Task: estimate the DFT (PBE) result for B2Rh3U (P6/mmm).
Answer: net magnetic moment μ 0.37 μB per atom

Q: What does DFT (r2SCAN) give for HgLuMgY (F-43m)?
A: The density is 8.05 g/cc, the E_hull (compound itself excluded from the hull) is 81 meV per atom, the E_coh per atom is 2.95 eV atom⁻¹ and the DOS(EF) is 0.79 per eV per atom.

Q: What does DFT (r2SCAN) give for Heusler AlNi2Ta?
A: The bulk modulus B0 is 211 GPa.

Q: What does DFT (r2SCAN) give for BLiRh (Fddd)?
A: The formation energy per atom is -0.44 eV atom⁻¹.

Task: estimate the hybrid DFT (HSE06) result for Ag4BeF4 (F-43m).
Answer: calculated minimum vertical gap between the valence and conduction bands 3.07 eV and density 5.06 g/cc

Q: What does DFT (r2SCAN) give for CaMnN2 (R-3m)?
A: The calculated minimum vertical gap between the valence and conduction bands is 1.52 eV.

Task: estimate the DFT (r2SCAN) result for CuLi3O8W2 (R-3m).
Answer: net magnetic moment μ 0.00 μB per atom

Q: What does DFT (r2SCAN) give for Na2LiAlH6 (P21/c)?
A: The V/N is 9.7 Å³/atom.

Q: What does DFT (r2SCAN) give for Ba5PbPdTl (Fmmm)?
A: The density is 6.04 g/cc and the E_coh per atom is 2.95 eV atom⁻¹.

Task: estimate the DFT (r2SCAN) result for Pb7S10Tl2 (R3m).
Answer: net magnetic moment μ 0.00 μB per atom

Q: What does DFT (PBE) give for Li2BeF4 (lithium tetrafluoroberyllate) (Fd-3m)?
A: The bulk modulus B0 is 75 GPa.

Q: What does DFT (r2SCAN) give for Cr3KO8 (C2/m)?
A: The site magnetic moment (max.) is 2.22 μB, the magnetization is 0.00 T and the lowest energy among non-FM spin configurations, referenced to FM is -12 meV per magnetic atom.

Task: estimate the DFT (r2SCAN) result for the pyrochlore yttrium dititanate (100) surface.
Answer: E_surf 1.76 J/m2

Task: estimate the DFT (r2SCAN) result for F6RbScZn (F-43m).
Answer: net magnetic moment μ 0.00 μB per atom

Q: What does DFT (r2SCAN) give for LiBaNi4As3 (Cmcm) (no spin)?
A: The formation energy per atom is -0.60 eV atom⁻¹.

Task: estimate the vdW-DF-cx result for Br3GaGe (R3c).
Answer: net magnetic moment μ 0.00 μB per atom

Task: estimate the DFT (r2SCAN) result for CaLu4ON4 (I4/mmm).
Answer: formation energy per atom -2.29 eV atom⁻¹

Q: What does DD-r²SCANH with spin-orbit coupling give for BiO6Sr2Ta (R3)?
A: The offset of the lowest direct gap above the band gap computed with DD-r²SCANH is 0.07 eV.

Task: estimate the DFT (r2SCAN) result for Ba2HfMgTe5 (Cmc2_1).
Answer: V/N 35.6 Å³/atom

Task: estimate the DFT (r2SCAN) result for AcBeGa (P6_3/mmc).
Answer: V/N 23.9 Å³/atom

Task: estimate the DFT (r2SCAN) result for GdRu2W (Fm-3m).
Answer: site magnetic moment (max.) 7.02 μB, magnetization 1.07 T, magnitude of the spin polarisation P at the Fermi energy 47 % and lowest energy among non-FM spin configurations, referenced to FM 41 meV per magnetic atom

Q: What does hybrid DFT (HSE06) give for Li2O (lithia) (P4/nmm)?
A: The calculated minimum vertical gap between the valence and conduction bands is 6.82 eV.

Q: What does HSEsol give for Se4SiSr2 (Pnma)?
A: The calculated minimum vertical gap between the valence and conduction bands is 3.37 eV, the density is 3.96 g/cc and the E_hull (compound itself excluded from the hull) is 25 meV per atom.

Task: estimate the BEEF-vdW result for NOsRe3 (P6_3mc) (compare: mixture).
Answer: DFT formation energy E_form (BEEF-vdW) 0.003 eV atom⁻¹, BEEF-vdW ensemble spread in E_form 0.067 eV atom⁻¹, ensemble error estimate for the energy with respect to the mixture of competing phases 9 meV per atom and fraction of the ensemble in which it is lower in energy than the mixture of competing phases 1 %